Computed values

Q: What does rev-vdW-DF2 give for the band of the Mo-O stretch of O bonded to Hf and Mo (mixed with the wag of NH2 bonded to two Hf; one mode per cell) at the reacting site after the step N-H* + MoO2Cl2 → N-MoO2Cl* + HCl on aminated monoclinic HfO2(001) with surface densities of 3.8 bridging NH2/nm² and 3.8 bridging OH/nm² (supercell cross-section 1.1 nm²) (remark: such values missed their lab check in r2SCAN+rVV10; the product may have lower forms)?
A: The harm. freq. is 776 1/cm.

Q: What does HSE06 at r2SCAN's lattice give for a hydrogen interstitial neighboring a chlorine-on-tellurium substitution in zinc-blende ZnTe (charge 0, C2v symmetry, local vibrational mode: the 2nd highest of 4, a bend or wag of H across its bonds to Zn and Zn)?
A: The harmonic vibrational frequency (64-site supercell, single k-point) is 703 1/cm.

Q: What does RPBE at r2SCAN's lattice give for an oxygen monovacancy neighboring a silicon-on-lanthanum substitution in hexagonal La2O3 in No. 164 (charge +1, at a 4-fold site of O, C1 but nearly Cs symmetry, local vibrational mode: the 2nd highest of 3) (remark: its lab check passed, but had no case like this)?
A: The harm. freq. is 662 1/cm.

Task: estimate the GGA-PBEsol result for the band of the Si-O stretch of OH bonded to Si (2 modes per cell) at the reacting site before the step O-Ru(C5H5)* + H2O → O-Ru(OH)* + CpH (earlier: RuCp2 binds at O-H and loses Cp as CpH) on low-cristobalite SiO2(101) (single-silanol coverage: 4.9 nm⁻²) (supercell cross-section 1.6 nm²) (remark: such values missed their lab check in r2SCAN+rVV10).
Answer: mean harmonic wavenumber weighted by IR intensity 905 1/cm

Task: estimate the rev-vdW-DF2 result for the band of the Si-Si stretch of SiH2 bonded to two Si (mixed with the Si-Si stretch of SiH3 bonded to Si; one mode per cell) at the reacting site before the step Si2H5* → SiH* + SiH4(g) (at two bonded surface atoms (Si-Si2H5 and Si-H)) on otherwise H-covered Si(110) (1.3 nm² cell) (remark: less sure, as it couples to atoms that were held).
Answer: harm. freq. 446 1/cm

Q: What does HSE06 at r2SCAN's lattice give for a nitrogen interstitial in 3C-SiC (3C polytype, charge 0, C2v symmetry, local vibrational mode: the 3rd highest of 4)?
A: The harm. freq. is 1039 1/cm.

Q: What does GGA-PBEsol give for the band of the bend of CH bonded to two C (mixed with the C-C stretch of CH bonded to two C; bend of CH bonded to two C and Ru; the 3rd highest in wavenumber of 6 such; one mode per cell) at the reacting site after the step RuCp2 → Ru(C5H5)* + C5H5* on bare (111)-oriented Al (supercell cross-section 1.1 nm²) (remark: such values missed their lab check in r2SCAN+rVV10; the product may have lower forms)?
A: The harm. freq. is 1037 1/cm.

Task: estimate the rev-vdW-DF2 result for the band of the O-H stretch of OH bonded to Ga and In (2 modes per cell) at the reacting site before the step O-H* + AlMe3 → O-AlMe2* + CH4 on amorphous InGaZnO4 with 6.9 OH per nm² (1.2 nm² cell) (remark: such values missed their lab check in r2SCAN+rVV10; one small patch, and a learned potential made the glass).
Answer: mean harmonic wavenumber weighted by IR intensity 3656 1/cm

Q: What does rev-vdW-DF2 give for the band of the rock of CH3 bonded to O (2 modes per cell) at the reacting site before the step OMe* → H2C=O* + H* (earlier: OMe is adsorbed alone) on bare (0001)-oriented Ru (supercell cross-section 1.0 nm²) (remark: such values missed their lab check in r2SCAN+rVV10)?
A: The mean harmonic wavenumber weighted by IR intensity is 1118 1/cm.

Q: What does GGA-PBEsol give for the band of the scissor of NH2 bonded to Si (one mode per cell) at the reacting site before the step N-H* + SiCl4 → N-SiCl3* + HCl on β-Si3N4(0001) with 6.0 NH2 and 6.0 NH per nm² (1.5 nm² cell) (remark: such values missed their lab check in r2SCAN+rVV10)?
A: The harm. freq. is 1442 1/cm.

Q: What does rev-vdW-DF2 give for the band of the C-H stretch of CH bonded to two C and Rh (the lower in wavenumber of 2 such; one mode per cell) at the reacting site before the step C5H5* + H* → CpH (earlier: CpH dissociates at a bond to H) on bare (111)-oriented Rh (supercell cross-section 1.0 nm²) (remark: such values missed their lab check in r2SCAN+rVV10)?
A: The harm. freq. is 3034 1/cm.

Task: estimate the RPBE result for an oxygen interstitial neighboring substitutional sulfur in diamond-cubic Ge in No. 227 (at the measured lattice, charge +1, Cs symmetry, local vibrational mode: the 3rd highest of 3) (remark: the cell may be too small).
Answer: harmonic vibrational frequency (64-site supercell, single k-point) 301 1/cm

Task: estimate the GGA-PBEsol result for the band of the symmetric Mo-C stretch of CH3 bonded to three Mo (one mode per cell) at the reacting site after the step InMe3 → InMe2* + Me* on bare Mo(110) (1.1 nm² cell) (remark: such values missed their lab check in r2SCAN+rVV10; the product may have lower forms).
Answer: harm. freq. 397 1/cm

Task: estimate the HSE06 at r2SCAN's lattice result for a nitrogen-on-oxygen substitution neighboring an indium-on-tin substitution in alpha-SnO in No. 129 (charge 0, Cs symmetry, local vibrational mode: the 2nd highest of 2) (remark: its lab check passed, but had no case like this).
Answer: harm. freq. 589 1/cm

Task: estimate the RPBE at r2SCAN's lattice result for a hydrogen interstitial neighboring an aluminum-on-scandium substitution in bixbyite Sc2O3 (charge +1, C1 symmetry, local vibrational mode: the 3rd highest of 3, a bend or wag of H across its bond to O).
Answer: harm. freq. 869 1/cm

Q: What does rev-vdW-DF2 give for the band of the antisymmetric Mo-Cl stretch of Cl bonded to Mo (one mode per cell) at the reacting site after the step MoO2Cl2 → MoOCl2* + O* on bare (111)-oriented Pt (supercell cross-section 1.1 nm²) (remark: such values missed their lab check in r2SCAN+rVV10; the product may have lower forms)?
A: The harm. freq. is 373 1/cm.